Simulation summary

r2SCAN meta-GGA predicts that Lu2IrCrO8 [Cmmm] has a density of 8.284 g/cm3, a ⟨d_NN⟩ of 1.944 Å, a lattice parameter a of 6.652 Å, a unit-cell edge length b of 6.838 Å, a unit-cell parameter c of 6.365 Å and an avg. NN distance at the Lu site (6 neighbors) of 2.185 Å.

r2SCAN meta-GGA gives Mg4RhPd2Ag [R-3m] a cell volume per atom of 15.9 A^3/atom.

r2SCAN meta-GGA predicts that MnPd3Ni4 [No. 71] has a density of 9.889 g/cm3, a ⟨d_NN⟩ of 2.535 Å, a lattice parameter a of 3.645 Å, a unit-cell edge length b of 3.745 Å, a unit-cell parameter c of 14.98 Å and an avg. NN distance at the Ni site (12 neighbors) of 2.595 Å.

r2SCAN meta-GGA gives BeCd2Se2Te [No. 156] (in the BeZn2Se2Te lattice) a m_e* of 0.16 m_0.

DFT (PBEsol) gives Cd5MgS5Se [Cm] an enthalpy of formation of -0.73 eV/atom.

SG4 gives AgLi2IrH6 [No. 164] a c13 of 1.85 GPa, a c33 of 195.4 GPa, a c44 of 1.57 GPa and a ν_VRH of 0.319.

r2SCAN meta-GGA gives Co6NiGe2Si2 [P3m1] a cell volume per atom of 11.6 A^3/atom.

r2SCAN meta-GGA gives Y5PAs4 [Immm] (+0.8% biaxial strain in the (001) plane) a mean density of states in a window of roughly ±0.2 eV centred on E_F of 0.073 states/eV per atom, an E_strained − E_unstrained of 1.639 meV/atom and a mean in-plane normal stress in the tension-positive convention of 1.378 GPa.

OFR2 predicts that KLuO2 [P63/mmc] (at 5 GPa) has a cell volume per atom of 14.3 A^3/atom.

DFT (PBEsol) predicts that LuRuZn4 [No. 216] (remark: doubtful: the average over energy may be far from the value at the Fermi level itself, and can even change the other way) has a mean density of states in a window of roughly ±0.2 eV centred on E_F of 0.620 states/eV per atom.

PBEsol+DMFT predicts that Ti2Cr2CN3 [No. 35] (uniaxial [001] strain of +1%) has a long-time d-shell moment in the paramagnet (maximum over sites) of 2.499 μB and a max. d-shell μ_inst of 2.871 μB.

r2SCAN meta-GGA gives Li2MgNi3H9 [No. 164] ((0001) in-plane biaxial strain of +3%, no out-of-plane cell relaxation) a ⟨d_NN⟩ of 1.777 Å, a minimum first-shell distance around Li of 2.261 Å and a maximum distance from Li to its first-shell neighbors of 2.380 Å.

r²SCAN+rVV10 predicts that HfMoCN [No. 156] (remark: doubtful: it includes the strain energy of another functional's geometry) has an enthalpy of formation of -0.59 eV/atom.

BEEF-vdW predicts that Mg2ScN [R-3m] (on the lattice of Mg2InN) has a K_0 of 64 GPa.

WC predicts that Mn2Co3Sn [No. 164] (remark: doubtful: it includes the strain energy of another functional's geometry) has an enthalpy of formation of -0.04 eV/atom.

r2SCAN meta-GGA predicts that RbNaCu2H4 [No. 216] has a hole effective mass (harmonic mean over directions) of 0.591 m_0.

DFT-LDA gives Ca2MnI6 [No. 162] (pressurized to 0.5 GPa) a maximum local spin moment of 4.169 μB, a magneto-crystalline anisotropy energy per atom (positive values indicate an easy axis) of -0.011 meV/atom, a volumetric magnetocrystalline anisotropy K_mc (positive for easy axis, negative for easy plane) of -0.051 MJ/m³ and an orbital moment of the most magnetic element of 0.042 μB.

r²SCAN+rVV10+SOC gives K2Li2HfS4 [No. 12] ([010]–[001] shear strain: +3.38%) (remark: doubtful) a m_e* of 0.56 m_0.

PBE0-1/3 gives MgCd2HgS4 [No. 121] (uniaxial [100] strain of +1.6%) a strong optical absorption onset E_onset at 10 μm⁻¹ of 4.094 eV, a 589 nm reflectivity of 14.21 %, an index of refraction at 589 nm of 2.210, an extinction coefficient at 589 nm of 0.000, an index of refraction at 193 nm of 2.358 and an extinction coefficient at 193 nm of 0.686.

HSE06 hybrid DFT predicts that SnZnSeTe [No. 160] (remark: doubtful: it includes the strain energy of another functional's geometry) has an enthalpy of formation of -0.40 eV/atom.

HSE06 hybrid DFT predicts that Ti3VMo4Pd4 [No. 107] has a mean density of states in a window of roughly ±0.4 eV centred on E_F of 0.474 states/eV per atom.

r²SCAN-L predicts that CaAgTe2 [P4/mmm] has an enthalpy of formation of -0.85 eV/atom.

r2SCAN meta-GGA predicts that Be2Zn5S7 [No. 160] ((0001) biaxial strain, ε = +2%) has a hole effective mass (harmonic mean over directions) of 0.590 m_0, an E_strained − E_unstrained of 7.370 meV/atom and a mean in-plane normal stress in the tension-positive convention of 3.164 GPa.

PET-OMat-S (machine-learned potential) gives Cd3Mg5Se4Te4 [No. 160] a frequency of the lowest Γ-point optical mode (negative values denote imaginary frequencies) of 15.64 cm^-1.